β-silicon nitride (P6_3/m, No. 176), Si(i), charge +2, atom: N with 4 Si at 1.79 to 2.06 Å, 2.1 Å from the defect by r2SCAN ΔSCF (remark: such values missed their lab check) → core-level N 1s binding-energy shift (relative to the same site in the perfect crystal) 2.03 eV, core-level N 1s binding-energy shift (relative to the mean over N's sites in the perfect crystal) 2.14 eV, initial-state part of the N 1s shift (relative to the same site in the perfect crystal) 2.47 eV, final-state (screening) part of the N 1s shift (relative to the same site in the perfect crystal) -0.44 eV
OH-terminated amorphous SiO2 (4.1 OH nm⁻²), N atom (in C11H24N3Zr; bonded to 2 C and Zr; N-C 1.44 to 1.45 Å, N-Zr 2.04 Å) of reacted ZrCp(NMe2)3 (turned into C11H24N3Zr (with H from the slab, on O)), surface coverage 0.69 nm⁻² by PBEsol ΔSCF on r2SCAN+rVV10 geometries (remark: not checked against measurements; one small patch, and a learned potential made the glass; the surface is metastable, as it has a lower form; other products may be lower) → core-level N 1s binding-energy shift (relative to N bonded to 2 C and Zr in gaseous ZrCp(NMe2)3) 0.38 eV
adsorbate-free Mo (110) facet, N atom (in NH2; bonded to 2 H, and to 2 Mo of the surface) of the adsorbed product of the step NH3 → NH2* + H* (NH3 dissociates at a bond to H), surface coverage 0.89 nm⁻² by r2SCAN ΔSCF on r2SCAN+rVV10 geometries (remark: not checked against measurements; the product may have lower forms) → core-level N 1s binding-energy shift (relative to N bonded to 3 H in gaseous NH3, after adding the adsorbate-free surface's work function) -2.88 eV, initial-state part of the N 1s shift (relative to N bonded to 3 H in gaseous NH3, after adding the adsorbate-free surface's work function) 1.50 eV, final-state (screening) part of the N 1s shift (relative to N bonded to 3 H in gaseous NH3, after adding the adsorbate-free surface's work function) -4.38 eV
Si3N4/GaN structure with polar interfaces, N atom (bonded to 1 H at 1.03 Å, 2 Si at 1.83 to 1.88 Å and 1 Ga at 1.99 Å; 3.0 Å from the defect's centre; 1.0 Å into the amorphous Si3N4 from the interface at the Ga face (0001) of GaN) at an N vacancy (charge -1; 3.7 Å into the amorphous Si3N4 from the interface at the Ga face (0001) of GaN) in a stack by r2SCAN ΔSCF on HSE06 geometries (remark: atoms' shifts narrowly missed their lab check; one small model of the interface; includes a wider rearrangement of the stack; atoms move off their sites; includes this model's interface dipole) → core-level N 1s binding-energy shift (relative to the mean line inside the GaN without the defect) 0.97 eV